DFT results

gaseous SiMe3(dmae) (name: (2-dimethylaminoethoxy)trimethylsilane) was studied in binary-encounter-Bethe (BEB) theory on Hartree-Fock orbitals with an ωB97M-V threshold (remark: not checked against measurements), where its electron-impact total ionization cross section (TICS) at 70 eV equals 25.6 Å², its electron-impact total ionization cross section (TICS) at 100 eV equals 25.1 Å², its electron-impact total ionization cross section (TICS) at 200 eV equals 20.0 Å², its electron-impact total ionization cross section (TICS) at 500 eV equals 11.8 Å² and its electron-impact total ionization cross section (TICS) at 1000 eV equals 7.14 Å². rutile-type TiO2 with 1 Al on the Ti sublattice and 1 Cl on the O sublattice per 8-formula-unit cell (lowest arrangement found, stress-free, space group Cm, the ideal rutile cell's axes a ≤ b) was studied in PBEsol on r²SCAN+rVV10 geometries (remark: not checked against measurements), where its mean Z*aa(Al) equals 3.60 e, its average Al Born charge Z* parallel to b equals 3.60 e, its average Born effective charge of Al along the c axis equals 3.96 e, its mean Z*aa(Ti) equals 5.43 e, its average Ti Born charge Z* parallel to b equals 5.43 e and its average Born effective charge of Ti along the c axis equals 6.73 e. Within rev-vdW-DF2, a bilayer of α-In2Se3 (fourfold side down) on α-In2Se3 (fourfold side up) sliding from AcBbA BaAcB to AcBbA CbBaC stacking (sites lettered from the bottom, anions in capitals) (remark: not checked against measurements) is found to have a lattice parameter fixed to that of the isolated monolayer of 4.057 Å. Within HSE06, orthorhombic Lu3Ir3Ga8 (Immm) (r2SCAN structure, axes a < b < c) is found to have a Fermi velocity averaged over the Fermi surface of 5.00 ×10⁵ m/s. Within B2GP-PLYP-D3(BJ)//ωB97X-D3(BJ), the gas-phase dissociative ionization e⁻ + GeH2(OMe) → GeH(OMe)⁺ + H + 2 e⁻ (remark: not checked against measurements) is found to have a thermochemical onset at 0 K of 10.39 eV. Within r²SCAN+rVV10, a single W atom adsorbed on the Ru(0001) surface at 1/4 ML Cl coverage (remark: it has partly or wholly broken a bond of the surface; the slab's magnetism may be an artefact; the added element's arrangement is assumed) is found to have an adatom–Cl bond length (shortest) at the lowest-barrier diffusion transition state of 2.26 Å, a height h at the TS of the most favorable hop, above the top atom of the clean surface of -0.01 Å, a Bader charge at the transition state for the most favourable hop of 1.33 e and an unsigned Hirshfeld spin moment of the adatom in the transition state for the easiest hop of 0.00 Bohr magnetons. Within transition-state theory on r²SCAN+rVV10, the reaction O-H* + Ru(EtCp)2 → O-Ru(EtCp)* + EtCpH (Ru(EtCp)2 = bis(ethylcyclopentadienyl)ruthenium) at a full inhibitor layer of bis(dimethylamino)dimethylsilane (bound by SiMe2(NMe2)2 + H* → SiC4H12N* + C2H7N; 2.1 per nm²) on amorphous SiO2 surface bearing 4.1 OH groups per nm² (1.45 nm² cell, gas at 10 Pa) (remark: not checked against measurements; one patch of a glass that a learned potential made; the slab has a lower form; with estimated vibrations) is found to have an Arrhenius activation energy Ea with the adsorbed state as initial state, T = 250 °C of 3.05 eV, a log10(ν / s⁻¹) of the reaction out of the adsorbed state at 250 °C of 11.1, a log10 of the rate constant from the adsorbed state in s⁻¹ at 250 °C of -18.3, a log10(k_rev/s⁻¹) at 250 °C of 7.0, an Arrhenius activation energy of the gaseous product's desorption step, 250 °C of 0.52 eV and a base-10 logarithm of the Arrhenius A factor for release of the gaseous product from the surface, in s⁻¹, at 250 °C of 17.7. Within HSE06//r²SCAN+rVV10, the removal of one surface atom as AlF3(g) on F-containing a-Al2O3 with 0.9 HF/nm² adsorbed (rearranged structure) (1.11 nm² cell) (remark: not checked against measurements; a rebuilt layer, which a real surface needn't reach; an upper bound; one patch of a glass that a learned potential made) is found to have an energy required for removal at the least strongly held site found, any ligands being taken from the surface of 3.64 eV.